DFT results

1. a single Cu adatom on Mo(110) with Sn in a quarter of its top layer: r2SCAN+rVV10 (remark: the added element's arrangement is assumed) shortest distance to an Mo atom at the transition state of the lowest-barrier hop 2.38 Å, zTS − z_top(clean) for the lowest-barrier hop 1.68 Å, q_Bader(TS), lowest-barrier hop -0.12 e, Hirshfeld spin moment (absolute value) of the diffusing adatom at the top of the lowest hopping barrier 0.00 Bohr magnetons
2. reaction CH3NH* → CH3N* + H* on Si-terminated ZrSi2(021) (axes c < a < b): r2SCAN+rVV10//rev-vdW-DF2 (remark: the same calculation in rev-vdW-DF2 missed its lab check) ETS − EIS, with the adsorbed reactant as initial state 1.39 eV
3. amorphous Ga-Zn-O with Ga:Zn = 2:1, O atom (bonded to 2 Ga and 1 Zn; 3.85 Å from the defect) at an O vacancy holding two H (charge +2; as one H on metal and a hydroxyl; the missing O was bonded to 3 Ga; nearest metals Ga at 1.6 Å, Ga at 2.0 Å, Ga at 2.3 Å, Zn at 3.1 Å and Ga at 3.2 Å): LAK on r2SCAN geometries (remark: such values missed their lab check; a learned potential made the glass) C_Q (e²qQ/h) of ¹⁷O 4.43 MHz
4. a single Ru adatom on Cu(100) with Ru in a quarter of its top layer: RPBE (remark: the same calculation in r2SCAN+rVV10 missed its lab check on metal adatoms; the slab's magnetism may be an artefact; the added element's arrangement is assumed) adatom adsorption energy, E_ads = E(slab+atom) − E(slab) − E(atom) -4.239 eV
5. the reaction dmap* → CH3N(CH3)CH2C(CH3)O* + H* on Ni-terminated δ-Ni2Si(100) (axes b < a < c), dmap: 1-dimethylamino-2-propoxide: r2SCAN+rVV10//rev-vdW-DF2 (remark: not checked against measurements) surface reaction energy ΔE, each adsorbate in its own cell 0.53 eV
6. MgO (Fm-3m, no. 225), Mg-site Ti, minimum-energy configuration at every charge state: DFT-HSE06 (remark: not checked against measurements) (+2/+1) defect level above the top of the valence band 3.07 eV, shift per unit pressure of the (+2/+1) defect level measured from the valence band edge, ET − EV -5 meV/GPa, pressure dependence of the (+2/+1) level depth below EC, d(EC − ET)/dP 70 meV/GPa
7. TiCl4 on Si-terminated C54 TiSi2(111) with a preadsorbed titanium density of 17.6 × 10¹⁴ atoms/cm², supercell area of 1.36 nm²: rev-vdW-DF2 (remark: this method missed its lab check on clean surfaces; it may split as it lands) Ead (negative = bound) -5.90 eV, ΔΔE_ads vs. clean surface (positive = weaker binding) -5.13 eV
8. single Fe atom on free-standing graphene with a mono-H-terminated divacancy (4 rim atoms, one H each), saddle-point geometry for through-sheet diffusion: r2SCAN+rVV10 distance from the sheet's mid-plane 0.87 Å, q_Bader(Fe) 0.78 e, atomic moment of iron by Hirshfeld analysis 2.21 Bohr magnetons, net spin moment 2 Bohr magnetons, shortest Fe–H distance d_min 1.72 Å, shortest Fe–C distance d_min 1.93 Å